DFT results

ωB97M-V//ωB97X-D3(BJ) predicts that the gas-phase dissociative electron attachment e⁻ + MoCp(OMe)2 → MoCp(OMe)⁻ + OCH3 (remark: not checked against measurements) has a minimum energy thermochemically required for the reaction at 0 K of 2.86 eV. RPBE//r²SCAN+rVV10 predicts that the etch step (*NH)2(*O)SiF + HF(g) → (*NH)2SiF2 + *OH (HF breaking the Si-O back bond) on amorphous Si2N2O terminated with 1.7 NH2, 3.4 OH and 3.4 NH groups per nm² (starting coordination of the Si site: 1 F at 1.59 Å + 1 O at 1.64 Å + 2 N at 1.69, 1.71 Å, scissile bond 1.64 Å, A_cell = 1.18 nm²) (remark: not checked against measurements; its edge-sharing tetrahedra may be unusually reactive; one patch of a glass that a learned potential made; one site of one small amorphous model; the surface is metastable, as it has a lower form) has an energy of reaction (infinitely separated reactants to product) of -0.40 eV. HSE gives a lithium interstitial defect (Li_i) in B-Nb2O5 (remark: a lower state may be missing; a less sure level; may be too deep; the host's gap is unsure; this method missed its lab check) a transition level ε(0/+1) measured from the VBM of 4.04 eV and a transition level ε(0/+1) measured down from the CBM of 0.13 eV. scalar-relativistic r²SCAN predicts that an isolated pair of neutral In and La atoms (lowest electronic state found, spin-unrestricted) has an expectation value of the S² operator with the atoms 0.8 Å apart of 6.01, an expectation value of the S² operator with the atoms 0.9 Å apart of 6.01, an expectation value of the S² operator with the atoms 1 Å apart of 0.00, an expectation value of the S² operator with the atoms 1.1 Å apart of 0.00, an expectation value of the S² operator with the atoms 1.2 Å apart of 0.00 and an expectation value of the S² operator with the atoms 1.3 Å apart of 0.00. transition-state theory on r²SCAN+rVV10 predicts that the reaction O-H* + SiMe3(OMe) → O-SiMe3* + MeOH (SiMe3(OMe) = methoxytrimethylsilane) on a-HfO2 with a surface OH coverage of 6.7 per nm² (1.19 nm² slab cell, gas phase at 10 Pa) (remark: not checked against measurements; one patch of a glass that a learned potential made) has a −k_B d ln k_des/d(1/T) of the gaseous product at 250 °C of 0.69 eV, a log10(ν_des / s⁻¹) of the gaseous product at 250 °C of 18.3 and a log10[k_des(product) (s⁻¹)] at 250 °C of 11.6. HSE06 + Boltzmann transport with a constant mean free path predicts that Pd2In3 (space group P-3m1) (r2SCAN-optimized geometry) (remark: the same calculation in r2SCAN missed its lab check) has a normal Hall coefficient at 295 K (low field along a, negative for n-type conduction) of 2.13 ×10⁻¹⁰ m³/C, a low-field ordinary R_H (295 K, H ∥ c) of 2.60 ×10⁻¹⁰ m³/C and an ordinary R_H at 295 K (low-field limit, directional average, negative if electron-like) of 2.28 ×10⁻¹⁰ m³/C. a collision-limit estimate on PBE0-D3(BJ) gives the gas-phase reaction ReO3(OiPr) → ReO3 + OiPr (remark: not checked against measurements) a log₁₀ of the upper-bound high-pressure-limit rate coefficient in s⁻¹ at 200 °C of -25.4, a log₁₀ of the upper-bound high-pressure-limit rate coefficient in s⁻¹ at 300 °C of -17.5 and a log₁₀ of the upper-bound high-pressure-limit rate coefficient in s⁻¹ at 400 °C of -12.0. PBE0-D3(BJ) on r²SCAN+rVV10 geometries predicts that the reaction Ti-O + H2O → Ti-OH + H-O of one molecule with one Ti-O bond in amorphous phase of TiO2 (single reaction site picked for a low TS: breaking bond 1.88 Å, first shell of attacked Ti 5 O, first shell of leaving O 3 Ti, angles to the bond at leaving atom 101° and 127°) (remark: the same calculation in r2SCAN+rVV10 missed its lab check on reaction energies; a learned potential made the glass; other bonds change too; the search is unsure in glasses with a metal; the attacked bond doesn't fully break) has a reaction energy relative to the gas-phase molecule and the pristine glass (negative = exothermic) of -0.50 eV. rev-vdW-DF2 predicts that the reaction Si(CH3)(N(C(CH3)(NCH3))(CH3))* → Me-amd* + SiCH3* on Ir(111) (Me-amd: N,N'-dimethylacetamidinate) has a TS N···Si distance (bond cleavage) of 2.41 Å, a rigid-slab imaginary frequency at the first-order saddle point, given as a positive number of 200 cm-1, a Bader charge on the adsorbate in the transition state (net) of 0.96 e and a ZPVE correction to the forward barrier height of -0.02 eV. HSE06 on r²SCAN geometries gives an O atom (bonded to 2 In and 1 Ga; 3.57 Å from the defect) at interstitial H (charge -1; as H on metal; nearest metals In at 1.7 Å, Ga at 2.8 Å, Ga at 3.5 Å and Zn at 3.7 Å) in low-density a-InGaZnO4 (ρ = 4.75 g/cm³) (remark: such values missed their lab check; a learned potential made the glass; usually not the lowest form at this charge) a ¹⁷O quadrupole coupling constant (C_Q) of 4.90 MHz. r²SCAN gives an In atom (neighbours O at 2.05, 2.08, 2.11, 2.19 and 2.27 Å; nearest metal Ga at 2.92 Å; 3.87 Å from the defect) at an O vacancy (charge +1; the missing O was bonded to 3 Ga; nearest metals Ga at 1.8 Å, Ga at 2.0 Å, Ga at 2.2 Å, Ga at 3.1 Å and Zn at 3.1 Å) in amorphous oxide with a metal composition of In:Ga:Zn = 1:4:1 (remark: a learned potential made the glass; it may ionize in a larger cell; this form is never the stable one in HSE06) a local s spin magnetization inside the PAW sphere of 0.007 electrons, a p-projected spin density integrated over the atomic PAW sphere of 0.001 electrons and a spin-up minus spin-down d occupation in the atom's PAW sphere of 0.000 electrons. ωB97M-V//r²SCAN+rVV10 predicts that octafluorocyclobutane adsorbed on bare rutile SnO2(110) (adsorbed as the whole molecule, 0.78 per square nanometre) (remark: not checked against measurements; depends on the slab's thickness) has an adsorption energy E_ads (negative = exothermic) of -0.73 eV.